DFT (r2SCAN) predicts that hexagonal Mn3O (P6322) (remark: not the ground state; doubtful) has a volume of 13.7 Å³/atom. DFT-PBEsol predicts that triclinic HgPb3Te4 (P-1) (P-1 order) has a volume of 32.0 Å³/atom. MEAM (force field) predicts that Fe4CoNi3 (P4mm) has a volume of 11.4 Å³/atom. DFT (r2SCAN) gives orthorhombic Ir7Nb5 (Pmm2) a volume of 15.6 Å³/atom. DFT (r2SCAN) predicts that trigonal CoIn3Ni2 (P-3m1) has a volume of 15.3 Å³/atom. DFT (r2SCAN) predicts that tetragonal Ge2LaTa2 (I4/mmm) (+1.5% biaxial strain in the (100) plane) has a volume of 20.9 Å³/atom. PET-OMAD-S (machine-learned potential) predicts that Sn3SSeTe (C2/m) (C2 order with 57% unlike pairs) has a volume of 27.0 Å³/atom. DFT (r2SCAN) predicts that trigonal AsO6SrV (P312) has a volume of 12.7 Å³/atom. MACE-MPA-0 (machine-learned potential) predicts that SrTi3O7 (P21/m) has a volume of 12.7 Å³/atom. DFT-PBEsol predicts that tetragonal ordered FeRh2In0.5Ga0.5 (P4/mmm) has a volume of 13.9 Å³/atom. mBEEF gives orthorhombic ordered In0.5Al0.5P0.25As0.75 (Cmmm) (at 4 GPa) a volume of 19.1 Å³/atom. SevenNet-l3i5 (machine-learned potential) gives tetragonal Ta8W (I4/mmm) a volume of 18.1 Å³/atom. DFT (r2SCAN) gives trigonal Hg2MgTe6Zn3 (P3m1) (-3.6% biaxial strain in the (10-10) plane) a volume of 30.5 Å³/atom. r2SCAN+D3(BJ) gives trigonal S2TaTe2Zr (P3m1) (-3.6% uniaxial strain along [1-100]) a volume of 24.2 Å³/atom. mBEEF gives CaIn2Sb (P4/mmm) (at 1.5 GPa) a volume of 25.9 Å³/atom. rVV10 gives hexagonal Cu2In3Ti3 (P-62m) (+1.6% biaxial strain in the (0001) plane) a volume of 18.1 Å³/atom.